Calculations on BeAu4S6 [R-3m] with RPBE+D3 yield a DOS within ~0.4 eV of E_F of 0.319 states/eV per atom.